First-principles data

With r2SCAN+rVV10, we obtain for bis(ethylcyclopentadienyl)ruthenium adsorbed on a full inhibitor layer of phenol (bound by phenol → C6H5O* + ½ H2; 2.5 per nm²), less one molecule per cell, on clean Ru(0001) surface (surface cell area 1.57 nm²) (remark: not checked against measurements) a molecular adsorption energy (negative if bound) of -1.11 eV.

With optB88-vdW//r2SCAN+rVV10, we obtain for (1,3-cyclohexadiene)(p-cymene)ruthenium adsorbed on Mo native oxide, modeled as a-MoO3 with 4.1 OH/nm² (surface cell area 1.46 nm²) (remark: not checked against measurements; one patch of a glass that a learned potential made) a molecular adsorption energy (negative if bound) of -2.13 eV.

Calculations on H2 adsorbed on amorphous HfO2 at 6.7 OH·nm⁻² bearing the O-Co(C5H5)* species left when Cp2Co reacts with O-H* and gives off C5H6 (surface cell area 1.19 nm²) with ωB97M-V//r2SCAN+rVV10 (remark: not checked against measurements; one patch of a glass that a learned potential made; the precursor's own reaction is doubtful; the reference surface relaxed to a lower form) yield a molecular adsorption energy (negative if bound) of -0.08 eV.

Calculations on tricarbonyl(trimethylenemethane)ruthenium adsorbed on a full inhibitor layer of (dimethylamino)dimethyl(octyl)silane (bound by SiMe2(nOct)(NMe2) → SiC12H28N* + ½ H2; 1.3 per nm²), less one molecule per cell, on clean Cu(111) surface (surface cell area 1.48 nm²) with optB88-vdW//r2SCAN+rVV10 (remark: not checked against measurements) yield a molecular adsorption energy (negative if bound) of -0.71 eV.